Calculations on the (10-11) surface plane of WC-type niobium nitride (P-6m2) with DFT (PBEsol) yield an E_surf of 3.1 J/m^2. With DFT (r2SCAN), we obtain for the (001) surface plane of Pd2Sr3O5 (Immm) an E_surf of 0.7 J/m^2. With DFT (r2SCAN), we obtain for the (3-2-12) surface of Hf6InN (R-3) an E_surf of 1.8 J/m^2. With DFT (r2SCAN), we obtain for the (010) surface plane of WCrCa2O6 (P2_1/c) an E_surf of 1.1 J/m^2. With r²SCAN+rVV10, we obtain for the (210) surface plane of CdAgSb (F-43m) an E_surf of 0.7 J/m^2. With r²SCAN+rVV10, we obtain for the (0001) surface plane of Sn3Te4 (R-3m) an E_surf of 0.2 J/m^2. With DFT (r2SCAN), we obtain for the (211) surface plane of Zn2NiTi (F-43m) (non-spin-polarized) an E_surf of 1.9 J/m^2. Calculations on the (20-21) surface plane of BiSc2Te (P-6m2) with r²SCAN+rVV10 yield an E_surf of 1.0 J/m^2. Calculations on the (311) surface plane of AsTe (Fm-3m) with DFT (r2SCAN) yield an E_surf of 0.3 J/m^2. Calculations on the (0001) surface plane of AlSrSiH (P3m1) with DFT (r2SCAN) (remark: may be polar) yield an E_surf of 0.8 J/m^2. Calculations on the (112) surface plane of PbMgTh (I4/mmm) with DFT (r2SCAN) yield an E_surf of 0.9 J/m^2. With DFT (r2SCAN), we obtain for the (110) surface plane of CuPtMg4 (I422) an E_surf of 1.1 J/m^2. Calculations on the (0001) surface plane of V3SeCl7 (P6_3mc) with DFT (r2SCAN) yield an E_surf of 0.0 J/m^2. With DFT (r2SCAN), we obtain for the (-111) surface of Ag8InGa7Se8S8 (P1) an E_surf of 0.4 J/m^2. Calculations on the (210) surface plane of SnAuLi2 (F-43m) with DFT (r2SCAN) yield an E_surf of 0.8 J/m^2. Calculations on the (001) surface of rock-salt YBi (Fm-3m) with r²SCAN+rVV10 yield an E_surf of 0.7 J/m^2.